DFT results

| Formula | Symmetry | System | Functional | Remark | Specific surface energy [J m⁻²] | measured |
|---|---|---|---|---|---|---|
| TaWN2 | P3m1 | (11-20) surface, 4.5 Å film | PET-OMat-S (machine-learned potential) | - | 1.2 | - |
| C$_{2}$Si | P3m1, No. 156 | (11$\bar{2}$0)-oriented surface, t$_{film}$ = 5.9 Å | DFT-LDA | doubtful: it includes the strain energy of another functional's geometry | 1.9 | - |
| Fe$_{2}$CoNi | Pmmm, No. 47 | (110)-oriented surface, t$_{film}$ = 8.2 Å | RPBE | doubtful: it includes the strain energy of another functional's geometry | 2.2 | - |
| MgLiBi | F-43m | (110) surface, 4.6 Å film | BLYP | doubtful: it includes the strain energy of another functional's geometry | 0.0 | - |
| Nb$_{2}$SC MAX phase | - | (11$\bar{2}$0)-oriented surface, t$_{film}$ = 6.5 Å | DFT (r2SCAN) | doubtful: it includes the strain energy of another functional's geometry | 2.0 | - |
| wurtzite aluminium phosphide | P6$_{3}$mc, No. 186 | (10$\bar{1}$0)-oriented surface, t$_{film}$ = 16.7 Å | r2SCAN+D4 | - | 1.0 | - |
| TiSi | Cmmm | (010) surface, 8.1 Å film | PET-MAD-S 1.6 (machine-learned potential) | - | 1.3 | - |
| W$_{2}$Mo | Fmmm, No. 69 | (001)-oriented surface, t$_{film}$ = 13.4 Å | DFT (PBEsol) | - | 3.5 | - |
| MoAlB MAB phase | Cmcm | (001) surface, 6.2 Å film | WC | doubtful: it includes the strain energy of another functional's geometry | 3.1 | - |
| Si3CGe2 | P3m1 | (11-20) surface, 7.3 Å film | PET-MAD-S 1.6 (machine-learned potential) | - | 0.8 | - |
| titania | Pnma, No. 62 | (001)-oriented surface, t$_{film}$ = 18.0 Å | DFT (PBEsol) | - | 0.8 | TiO2 (rutile, P42/mnm): mean surface energy = 2.2 J/m² (anhydrous surface) |
| WIrO4 | Cmmm | (010) surface, 6.8 Å film | WC | doubtful: it includes the strain energy of another functional's geometry | 1.3 | - |
| Ce$_{2}$BiO$_{2}$ | I4/mmm, No. 139 | (101)-oriented surface, t$_{film}$ = 7.6 Å | DFT (PBEsol) | - | 1.0 | - |
| thortveitite-type cadmium pyrovanadate | - | (110)-oriented surface, t$_{film}$ = 10.9 Å | rSCAN | doubtful: it includes the strain energy of another functional's geometry | 0.5 | - |
| InB$_{3}$P$_{2}$Sb$_{2}$ | R3m, No. 160 | (11$\bar{2}$0)-oriented surface, t$_{film}$ = 3.7 Å | PBE+D3(BJ) | doubtful: it includes the strain energy of another functional's geometry | 0.8 | - |
| chalcopyrite cadmium germanium diarsenide | - | (110)-oriented surface, t$_{film}$ = 8.4 Å | PET-OMat-S (machine-learned potential) | - | 0.4 | - |
| CoNiAs$_{2}$ | Pnnm, No. 58 | (001)-oriented surface, t$_{film}$ = 5.4 Å | DFT (PBEsol) | doubtful: it includes the strain energy of another functional's geometry | 1.4 | - |
| wurtzite mercuric sulfide | - | (10$\bar{1}$0)-oriented surface, t$_{film}$ = 3.6 Å | r2SCAN+D4 | doubtful: it includes the strain energy of another functional's geometry | 0.2 | - |
| TaHgS2 | R-3m | (11-20) surface, 6.6 Å film | DFT (PBEsol) | - | 0.6 | - |
| NiAl6 | R-3m | (11-20) surface, 4.2 Å film | DFT-LDA | doubtful: it includes the strain energy of another functional's geometry | 1.4 | - |
| Pt$_{2}$AgCu$_{3}$ | Amm2, No. 38 | (010)-oriented surface, t$_{film}$ = 7.4 Å | DFT (PBEsol) | - | 1.8 | - |
| InGaNSb | P3m1, No. 156 | (11$\bar{2}$0)-oriented surface, t$_{film}$ = 7.7 Å | MACE-MPA-0 (machine-learned potential) | - | 0.2 | - |
| molybdenum | Im$\bar{3}$m, No. 229 | (111)-oriented surface, t$_{film}$ = 7.3 Å | DFT (PBE) | - | 3.1 | Mo (Im-3m): mean surface energy = 1.96 J/m² (solid-vapor, at the melting point) |
| InAlPAs | P3m1 | (11-20) surface, 4.1 Å film | DFT (PBE) | - | 0.4 | - |